{"formula": "Cu2MgAlSe4", "sg": "I-42m, #121", "xc": "r²SCAN", "volume magnetization μ_0M [T]": 0.037, "spin polarization P at the Fermi energy [%]": -30}
{"formula": "Y6Te3SeS2", "sg": "C2/m", "xc": "r2SCAN+rVV10", "interband part of Im ε(ω) at a photon energy of 3 eV": 3.9, "interband part of Im ε(ω) at a photon energy of 5 eV": 7.4}
{"formula": "VMnAlB2", "sg": "Amm2, #38", "xc": "r²SCAN", "product of resistivity and electron mean free path along the least favourable axis [×10⁻¹⁶ Ω m²]": 41.3}
{"formula": "La3Cu3Au2", "sg": "Cmcm, #63", "xc": "r²SCAN", "formation enthalpy [eV atom⁻¹]": -0.48}